LaCoGeN (P4/nmm, #129); r2SCAN meta-GGA; volume 16 Å³ per atom
AgZn₂GaS₄ (I4̄2m, #121); r²SCAN with the gap of HSE06, with independent particles; highest principal long-wave refractive index 2.36; energy of the single oscillator that stands for its dispersion 6.4 eV
NaSi₂N₃ (Cmc2₁, #36); HSE06 hybrid DFT; static dielectric constant 8
MgSb₂Te₄ (R3̄m, #166); a photodiode's simulation (drift-diffusion, with HSE06's gap and carriers and r²SCAN+rVV10's spectrum); photodiode bandwidth 7.71 GHz; bandwidth-efficiency product 7.71 GHz; saturation current density 2369.7 A/cm²; quantum efficiency at 850 nm 100 %
LaAl4 (I4/mmm); r²SCAN with the coupling to phonons; Sommerfeld coefficient γ in r2SCAN, with any correction for spin-orbit coupling 9.20 mJ/(mol K²)
Bi₃AsTe₆ (R3m, #160); HSE06+D3; formation energy -0.2 eV per atom
HgAs2 (P-3m1); r²SCAN+rVV10; density 7.21 g/cm³; energy above competing phases 36 meV/atom; cohesive energy 2.24 eV/atom
Ca₂MnO₄ (I4/mmm, #139); r2SCAN meta-GGA; largest atomic moment 2.35 μB; magnetisation 0.00 T; lead of parallel spins over the best other order -84 meV per magnetic atom; vs experiment: ordered moment = 2 μB (tetragonal, for Mn, 4.2 K)
Pr₃Si₂S₈I (C2/c, #15); BSE on r²SCAN; linear dichroism of the S K edge 0.15 Mb; depth of the S K edge's first peak under the conduction band by the Bethe-Salpeter equation -0.6 eV
FeSi-type RhSn; r2SCAN meta-GGA; bulk modulus 160 GPa
MgBeSn₂As₄ (I4̄, #82); G0W0 from r²SCAN (with r²SCAN's spin-orbit coupling added); computed excess of the least direct gap over the band gap by G0W0 with spin-orbit coupling 0.00 eV
Sr₂YAg₅S₆ (C2/m, #12); r2SCAN meta-GGA; magnetic moment 0.0 μB per atom
NaAsTeO₆ (P3̄1c, #163); r2SCAN meta-GGA; volume 12 Å³ per atom
Li₂CuSn₂ (I4₁/amd, #141), (001)-oriented surface; r²SCAN+rVV10; surface energy 0.9 J/m²
ordered Hg₀.₇₅Zn₀.₂₅Te (I4̄2m, #121), (001)-oriented surface; r²SCAN+rVV10; ionization energy 5.3 eV
Cd2Sb2O7 (Fd-3m), (110) surface; r2SCAN meta-GGA (remark: may be polar); surface energy 1.8 J/m²
ZrNb₂C₂ (Immm, #71); r2SCAN meta-GGA; bulk modulus 204 GPa
wurtzite-stannite Cu2ZnGeS4 (Pmn21); HSE06 hybrid DFT; computed band gap 1.8 eV; vs experiment: band gap = 2.04 eV (orthorhombic)
KBrO₄ (Pnma, #62), (001)-oriented surface; r2SCAN meta-GGA; ionization energy 8.2 eV
BeGeP2 (I-42d); the Bethe-Salpeter equation for an X-ray absorption spectrum (on r²SCAN's bands); cross-section at the first peak of the P K edge by the Bethe-Salpeter equation 0.30 Mb
ordered GaSb₀.₂₅As₀.₇₅ (P4̄3m, #215); strained cells' levels (r²SCAN, without spin-orbit coupling); electrons' deformation potential 5.9 eV
YCu₄Si₂ (P4₂/mnm, #136), (221)-oriented surface; r2SCAN meta-GGA; surface energy 1.5 J/m²
Pb3TiO5 (P21); G0W0 from r²SCAN, with spin-orbit coupling where it matters, at 300 K; density-of-states mass of the electrons by G0W0 1.89 mₑ
Ba₂CaUO₆ (P2₁/c, #14); r2SCAN meta-GGA; lattice thermal conductivity in its best direction at 300 K by the Boltzmann equation in r2SCAN 1.60 W/(m K)
Ba₂InO₃Cl (P4/nmm, #129); r2SCAN meta-GGA; volume 19 Å³ per atom
Sm₂Fe₁₅Al₂N₃ (R3̄m, #166); r2SCAN meta-GGA; formation energy -0.3 eV per atom
dolomite-type MgSn(BO₃)₂, temperature: 300, grain: 20, mass of: Mg, mass: 118.7; Boltzmann equation in r²SCAN, with Mg's mass set to 118.7; mean lattice thermal conductivity in grains of 20 nm at 300 K by the Boltzmann equation in r2SCAN, with one element's mass changed 4.34 W/(m K)
CuAl₅S₈ thiospinel; HSE06 hybrid DFT; computed least direct gap 2.51 eV
LuYO2(O2) (Cm), gap: HSE06, wavelength: 589, thickness: 500; an independent-particle absorption spectrum (r²SCAN, shifted to HSE06's gap); computed height of the onset of absorption above the band gap 0.26 eV; refractive index at 589 nm 1.94; birefringence at 589 nm 0.130
AgIn3P2Se2 (P-4m2); r²SCAN+rVV10; lattice thermal conductivity in its best direction at 300 K by the Boltzmann equation in r2SCAN 2.12 W/(m K)
MgInGaSe₄ (I4̄, #82), temperature: 300; Boltzmann equation in PET-MAD, on a structure that the potential relaxed and DFT didn't; mean lattice thermal conductivity at 300 K by the Boltzmann equation in a learned potential 5.81 W/(m K); lattice thermal conductivity in its best direction at 300 K by the Boltzmann equation in a learned potential 7.32 W/(m K); lattice thermal conductivity in its worst direction at 300 K by the Boltzmann equation in a learned potential 5.05 W/(m K); ratio of the best direction's lattice thermal conductivity to the worst's at 300 K by the Boltzmann equation in a learned potential 1.45; mean lattice thermal conductivity with one isotope of each element at 300 K by the Boltzmann equation in a learned potential 5.93 W/(m K); mean width of the phonons, as a share of their frequency, at 300 K by the Boltzmann equation in a learned potential 0.90 %
pyrite-type CdSe2 (Pa-3); r2SCAN meta-GGA; formation energy -0.5 eV per atom